r2SCAN+DMFT at 600 K with no U on the anions and a fixed double counting, paramagnetic, from the conductivity under 0.5 eV gives LiFeAs in P4/nmm (double counting: fixed, bands: r2scan, kelvin: 600, wavelength: 5000) a plasma energy of the conductivity under 0.5 eV by DMFT of 2.49 eV.
r2SCAN gives LuCuO$_2$ in P6$_3$/mmc a mean screening shift of O 1s of 1.52 eV.
r2SCAN gives TiNbC2 in I41/amd a density of 6.39 g/cm³, an energy above competing phases of -7 meV/atom, a cohesive energy of 7.43 eV/atom and a states at Fermi level of 0.26 per eV per atom.
r2SCAN+rVV10 gives the (031) facet of Y$_2$BiTe$_4$ in Imma a surface energy of 0.47 J/m2.
PBEsol predicts that Cu$_9$Al$_3$Ge in P-43m has a volume of 12.4 Å³/atom.
r2SCAN predicts that the (411) facet of Sr$_4$TiTa$_3$O$_{12}$ in Im-3m has a surface energy of 1.31 J/m2.
r2SCAN gives Th$_4$C$_3$Sb in R-3m a net moment of 0.00 μB/atom.
r2SCAN predicts that SrSi(BO3)2 in R-3 has a density of 3.81 g/cm³, an energy above competing phases of 82 meV/atom and a cohesive energy of 6.45 eV/atom.
PBEsol gives Na$_2$TaWO$_6$ in R-3 a phonon-limited resistivity at 300 K of 11.1 μΩ cm.
PBEsol, from the optical spectrum predicts that Y$_4$BiTe$_3$ in Pm-3m (wavelength: 633, thickness: 10) has a plasma energy of the free electrons of 4.83 eV.
rev-vdW-DF2 predicts that Hf$_2$TiS$_6$ in C2/m has a density of 5.24 g/cm³ and an energy above competing phases of 14 meV/atom.
phonons alone in r2SCAN, at 300 K gives Sc$_2$AsSe in P6$_3$/mmc (spin-orbit: if heavy) a phonon-limited resistivity at 300 K in r2SCAN, with any correction for spin-orbit coupling of 26.55 μΩ cm and a mean free path of electrons at 300 K in r2SCAN, with any correction for spin-orbit coupling of 6.7 nm.
r2SCAN gives Mg$_2$MnCu$_3$Bi$_3$ in Imm2 a density of 8.04 g/cm³, an energy above competing phases of 66 meV/atom, a cohesive energy of 2.87 eV/atom and a states at Fermi level of 0.14 per eV per atom.
r2SCAN predicts that Ir$_2$MnSn in Fm-3m has a volume of 15.6 Å³/atom.
G0W0 with spin-orbit coupling gives BaAu$_2$SiTe$_4$ in I222 a computed band gap of 0.89 eV.
r2SCAN gives orthorhombic ZnGeN$_2$ (temperature: 300) a lattice thermal conductivity along c at 300 K by the Boltzmann equation in r2SCAN of 67.84 W/(m K).
r2SCAN predicts that Pb$_2$GeO$_6$ in P321 has a density of 8.81 g/cm³, an energy above competing phases of 12 meV/atom and a cohesive energy of 4.20 eV/atom.
r2SCAN+rVV10 predicts that Bi$_2$RuTe$_4$ in R-3m has a volume of 29.8 Å³/atom.
Boltzmann equation in PET-MAD, on a structure that the potential relaxed and DFT didn't gives In$_{15}$As$_{13}$S$_3$ in R3m (temperature: 300, grain: 50) a share of the lattice thermal conductivity that is tunnelling between modes at 300 K by the Boltzmann equation in a learned potential of 3.01 %, a share of the heat-carrying phonons' scattering that is by four-phonon collisions at 300 K by the Boltzmann equation in a learned potential of 14.6 %, a free path beyond which half of the heat is carried at 300 K by the Boltzmann equation in a learned potential of 407.2 nm, a lattice thermal conductivity along a at 300 K by the Boltzmann equation in a learned potential of 8.51 W/(m K), a lattice thermal conductivity along b at 300 K by the Boltzmann equation in a learned potential of 8.51 W/(m K) and a lattice thermal conductivity along c at 300 K by the Boltzmann equation in a learned potential of 9.36 W/(m K).
r2SCAN gives SrRhAl$_4$Si$_2$ in P4/mmm a shear modulus of 50 GPa and a Young's modulus of 120 GPa.
r2SCAN predicts that spinel LiV$_2$O$_4$ has a shear modulus of 68 GPa and a Young's modulus of 178 GPa.
r2SCAN+rVV10 predicts that Na$_2$PdH$_4$ in Cmce has a density of 3.32 g/cm³, an energy above competing phases of 22 meV/atom and a cohesive energy of 2.58 eV/atom.
Boltzmann equation in PBEsol gives Ag$_2$CdGeS$_4$ in I-42m (temperature: 300) a mean lattice thermal conductivity at 300 K by the Boltzmann equation in PBEsol of 0.83 W/(m K), a lattice thermal conductivity in its worst direction at 300 K by the Boltzmann equation in PBEsol of 0.75 W/(m K), a ratio of the best direction's lattice thermal conductivity to the worst's at 300 K by the Boltzmann equation in PBEsol of 1.16, a mean width of the phonons, as a share of their frequency, at 300 K by the Boltzmann equation in PBEsol of 4.38 % and a share of the lattice thermal conductivity that is tunnelling between modes at 300 K by the Boltzmann equation in PBEsol of 16.12 %.
r2SCAN, intrinsic part, bands filled at 300 K gives Ca$_3$ThTl$_2$Pb$_6$ in P-3m1 a spin Hall conductivity in r2SCAN of 541 ħ/e S/cm and a spin Hall conductivity in r2SCAN with the spin along its own flow of 281 ħ/e S/cm.